The band of the Si-O stretch of O bonded to Hf and Si (mixed with the antisymmetric Hf-O stretch of O bonded to Hf and Si; the lower in wavenumber of 2 such; one mode per cell) at the reacting site after the step Hf-O-H* + SiCl4 → Hf-O-SiCl3* + HCl (earlier: HfCl4 binds at O-H and loses Cl as HCl, then H2O replaces the grafted group's Cl with OH, releasing HCl (three times)) on (101) surface of α-cristobalite SiO₂ with 4.9 Q³ silanols/nm² (1.6 nm² cell) was studied in rev-vdW-DF2 (remark: the product may have lower forms), where its d_avg of the bonds involved in the stretching mode equals 1.617 Å.
Within DFT (r2SCAN), an O atom (bonded to 2 In, 1 Ga and 1 Zn; 3.86 Å from the defect) at interstitial H (charge -1; as H on metal; nearest metals Zn at 1.6 Å, Zn at 1.7 Å, Ga at 2.5 Å, Ga at 2.8 Å and In at 3.5 Å) in amorphous InGaZnO₄ (remark: such values missed their lab check; a learned potential made the glass; usually not the lowest form at this charge; includes a lasting rearrangement of the glass) is found to have a ¹⁷O QCC (C_Q) of 1.49 MHz and an asymmetry parameter η of the electric field gradient tensor of 0.80.
Within harmonic transition-state theory on RPBE//rev-vdW-DF2, SiI₃(ads) → SiI₂(ads) + I(ads) on Si-terminated RhSi(011) (MnP type, axes b < a < c) (remark: no saddle, as the path falls straight to the products; a reactant or product has no intact minimum) is found to have a log10 of the site-normalized backward rate constant in s⁻¹ at unit coverages, 300 °C of 9.6.
Within r2SCAN on HSE06 geometries, a N atom occupying an O lattice site in theta-Al₂O₃ (charge 0, spin 1/2, on the O site with 3 Al at a mean 1.79 Å, about Cs symmetry, nucleus: N with 3 Al at 1.82 to 1.91 Å, part of the defect and with the most spin) is found to have a ¹⁴N nuclear quadrupole coupling constant of 5.54 MHz and a net spin within the atom's Voronoi cell of 0.839 electrons.
Within harmonic transition-state theory on RPBE//rev-vdW-DF2, the reaction cyclo[CH(O)CHCHCHCH]* → CHCHCHCHCHO* on Ir(111) is found to have a 200 °C forward rate constant, log10(k/s⁻¹) of 5.6, a 300 °C forward rate constant, log10(k/s⁻¹) of 7.0, a 400 °C forward rate constant, log10(k/s⁻¹) of 8.0 and a decadic logarithm of the backward rate coefficient in s⁻¹ at 300 °C of 6.2.
Within harmonic transition-state theory on rev-vdW-DF2, cyclo[CH(CH₂CH₃)CH₂CH₂CH₂CH₂]* → cyclo[C(CH₂CH₃)CH₂CH₂CH₂CH₂]* + H* on Ru(101̄1) (remark: this method missed its lab check on barriers) is found to have a 200 °C forward rate constant, log10(k/s⁻¹) of 7.6, a 300 °C forward rate constant, log10(k/s⁻¹) of 8.4, a 400 °C forward rate constant, log10(k/s⁻¹) of 8.9, a log10 of the site-normalized backward rate constant in s⁻¹ at unit coverages, 300 °C of 6.6 and a log10 of the reactive sticking coefficient at 300 °C of -0.4.
the entrance-channel complex of the gas-phase CuCl + SiH₄ → Cu(SiH₃) + HCl silylation (singlet) was studied in r2SCAN-D4//ωB97X-D3(BJ) (remark: not checked against measurements), where its ΔH(298 K) relative to separated reactants equals -119.2 kJ/mol.
the aqueous equilibrium [TaF5(OH)]⁻ ⇌ [TaOF5]²⁻ + H⁺ was studied in PBE0-D3(BJ)/SMD//B3LYP-D4 with 12 explicit outer waters (remark: the same calculation in ωB97M-V/SMD missed its lab check; the method's mean absolute error on like measurements is 2.2 log units), where its acid dissociation exponent at 25 °C equals 5.5.
Within B2GP-PLYP-D3(BJ)//ωB97X-D3(BJ), Cl⁺ fragment ion production via e⁻ + WF₅Cl → WF₅ + Cl⁺ + 2e⁻ in the gas phase (remark: not checked against measurements) is found to have a thermochemical threshold E_th(0 K) of 16.21 eV.
the gas-phase dissociation GaH2Et → GaHEt + H was studied in r2SCAN-D4//ωB97X-D3(BJ) (remark: not checked against measurements), where its bond dissociation energy (BDE) at 0 K equals 3.30 eV.
the gas-phase reaction SiI4 → SiI3 + I was studied in ωB97M(2)//PBE0-D3(BJ), where its reaction enthalpy Δ_rH at T = 298 K equals 275.0 kJ/mol.
Within transition-state theory on r2SCAN+rVV10, the reaction MoCl5 → MoCl4* + Cl* at a full inhibitor layer of trimethoxy(propyl)silane (bound by Si(nPr)(OMe)3 → SiC6H15O3* + ½ H2; 1.8 per nm²) on clean Pt(111) (1.67 nm² cell, gas at 10 Pa) (remark: not checked against measurements; from a constrained structure, not a true saddle; the inhibitors move aside, over an unknown barrier; the rate leaves out the wait in a deeper state, so may be far too fast; the top may be a constrained point on the way into the layer; with estimated vibrations) is found to have a log10 of the backward rate constant (s⁻¹) at 400 °C of 4.9.
An interstitial Ta atom in 2H-MoSe₂ (P6₃/mmc) was studied in DD-RSH-CAM (remark: a lower state may be missing; spin-orbit coupling matters here, and is left out; less sure for a partly filled d or f shell; this method missed its lab check), where its (-/2+) CTL above the VBM equals 0.93 eV and its (-/2+) CTL below the CBM equals 0.46 eV.
The mean line of the regular Hf atoms 3 to 5.5 Å from the metal in the monoclinic HfO2(010) in a stack of monoclinic HfO2(010) between Mo(110) electrodes with 5.6 more O per nm² was studied in PBEsol on r2SCAN geometries (remark: one small model of the interface; the frozen core made Hf's shifts 21% too large in test molecules), where its standard deviation of per-atom Hf 4f shifts in the initial-state approximation equals 0.20 eV.
the surface reaction Ti(NH₃)F₂_ads → TiF₂_ads + NH₃_ads at the N/Ti-terminated (100) surface of TiN was studied in optB88-vdW//rev-vdW-DF2 (remark: this method puts whole depositions too far uphill), where its surface reaction energy ΔE, each adsorbate in its own cell equals 0.16 eV.
O on Sb's site in AlSb (F-43m) was studied in r2SCAN+rVV10 with HSE06 band edges (remark: this method missed its lab check), where its most positive thermodynamically stable charge state equals 1 e and its lowest charge state that is stable equals -1 e.